First-principles data

- SrMg4La5 intermetallic (space group P4/mmm), Zr(La) defect (8-fold site), 1-in-20 replacement: r2SCAN density of states within about 0.4 eV of the Fermi energy 1.094 states/eV per atom
- YbCuBi intermetallic (space group Cmc21): AM05 density of states within about 0.4 eV of the Fermi energy 0.103 states/eV per atom
- Sr4CaAl9 (space group R-3m): HSE06 density of states within about 0.4 eV of the Fermi energy 0.364 states/eV per atom
- hexagonal TiB2, Sn(Ti) defect, 1-in-8 replacement: r2SCAN density of states within about 0.4 eV of the Fermi energy 0.172 states/eV per atom